trigonal Ge₂Ga₂Te₅ [P-3m1], biaxially strained by +1.6% in the (0001) plane by rev-vdW-DF2 -> out-of-plane strain ε⊥ for the (0001) orientation -1.966 %
Ti2PtPdSi2 [Pmn21], -2.4% uniaxial strain along [001] by DFT-r2SCAN -> strain energy Es 7.965 meV per atom, σ_uniaxial (tensile > 0) -7.167 GPa